[DFT (PBEsol)] WRu2Zn (space group Fm-3m): EPC constant λ = 0.149, electron mean free path (EMFP) at 300 K = 16.54 nm
[r2SCAN meta-GGA] monoclinic HfTiGe2Si2 (space group No. 5): EPC constant λ = 0.362, electron mean free path (EMFP) at 300 K = 10.32 nm
[r2SCAN meta-GGA] Ta2Nb2CN3 (space group Amm2): EPC constant λ = 0.304, electron mean free path (EMFP) at 300 K = 6.457 nm
[DFT (PBEsol)] NiCuAs (space group F-43m) (remark: doubtful): EPC constant λ = 1.131, electron mean free path (EMFP) at 300 K = 2.468 nm
[r2SCAN meta-GGA] Mo (space group Im-3m), -0.8% biaxial strain in the (110) plane: EPC constant λ = 0.417, electron mean free path (EMFP) at 300 K = 13.48 nm [measured: Mo (bcc, Im-3m): electron–phonon coupling constant = 0.41 (by McMillan's formula, Coulomb pseudopotential taken as 0.13)]
[r2SCAN meta-GGA] Ir2CuZn4 (space group Cmmm): EPC constant λ = 0.167, electron mean free path (EMFP) at 300 K = 24.18 nm
[DFT (PBEsol)] orthorhombic VMo (space group No. 65): EPC constant λ = 0.339, electron mean free path (EMFP) at 300 K = 10.21 nm
[r2SCAN meta-GGA] monoclinic NbWGe2Si2 (space group No. 12): EPC constant λ = 0.260, electron mean free path (EMFP) at 300 K = 10.89 nm
[DFT (PBEsol)] orthorhombic PdNi3Si4 (space group No. 38), -2% biaxial strain in the (100) plane: EPC constant λ = 0.243, electron mean free path (EMFP) at 300 K = 13.47 nm
[r2SCAN meta-GGA] cubic MgZrPtAg (space group No. 216): EPC constant λ = 0.708, electron mean free path (EMFP) at 300 K = 2.948 nm
[DFT (PBEsol)] orthorhombic HfCoCuAl (space group No. 25) (remark: doubtful): EPC constant λ = 0.525, electron mean free path (EMFP) at 300 K = 4.071 nm
[r2SCAN meta-GGA] orthorhombic Y2Ni2Si (space group No. 71), on the lattice of Sc2Ni2Si: EPC constant λ = 0.311, electron mean free path (EMFP) at 300 K = 6.622 nm